## As14BeTe20 (#148)
HSE06+D3(BJ) results
calculated widest gap near the Fermi level: 0.460 eV
calculated gap between filled and empty levels: 0.000 eV

## MnAl (#123)
LDA results
density of states within about 0.4 eV of the Fermi level: 0.682 states/eV per atom
spin polarisation near the Fermi level: -33.90 %
largest spin moment on one atom: 2.018 μB
measured: MnAl (τ, P4/mmm): ordered moment = 1.94 μB (for Mn)

## BaGeP2 (#122)
PBEsol results
calculated widest gap near the Fermi level: 0.353 eV
calculated gap between filled and empty levels: 0.353 eV

## W (#229)
r2SCAN results
lattice constant a: 3.169 Å
measured: a = 3.165 Å (bcc, 298 K)

## Zr3CoNi2Al3 (#189), (10-10) surface, film thickness 5.9 Å
HSE06 results
remark: doubtful: it includes the strain energy of another functional's geometry
surface energy: 2.20 J/m²

## PtAg3 (I4/mmm), (100) surface, 8.1 Å film
EAM (force field) results
surface energy: 1.25 J/m²

## Ba2Au3Si (#25), neutral Si-site vacancy (V_{Si}), 24-atom cell, chemical potentials of the pure elements
r2SCAN results
formation energy: 0.59 eV

## Bi2Te3-type In2Te3, In-site Sb (Sb_{In}), 1/14 substitution
HISS results
remark: doubtful: the cells may differ in a second way, such as a distortion that only some of them made, so their differences needn't come from the stated change
density of states within about 0.4 eV of the Fermi level: 0.034 states/eV per atom

## NbW2S3Te3 (#8)
r2SCAN+rVV10 results
volume: 22.8 Å³ per atom

## Ti5In2Bi (#139), (100) surface, film thickness 10.4 Å
r2SCAN results
mean distance to the nearest neighbour: 2.892 Å
distance between the film's outermost nuclei: 8.811 Å
shortest distance between two atoms: 2.811 Å

## Co2Ni3Al2 (C2/m)
PBEsol+DMFT results
largest lasting moment of a d shell in the paramagnet: 0.653 μB
largest instantaneous moment of a d shell: 1.531 μB
mass enhancement of the quasiparticles: 1.928

## BaPdAg2Ga4 (#166)
PBEsol+DMFT results
calculated band gap: 0.00 eV

## Sc4Ni3Sn (#12)
r2SCAN results
density of states within about 0.4 eV of the Fermi level: 0.646 states/eV per atom

## Nb5Ir7 (Pmm2), Ta substituting for Nb (site 2 of 3), 20% Ta
HISS+SOC results
density of states within about 0.4 eV of the Fermi level: 0.607 states/eV per atom

## spinel Ge3N4, N-site Cl (Cl_{N}), 6.25% Cl doping
LC-ωPBE results
calculated gap between filled and empty levels: 5.794 eV

## GaAlBAs3 (#44), (100) surface, film thickness 5.6 Å
r2SCAN+D3(BJ) results
remark: doubtful
work function: 5.11 eV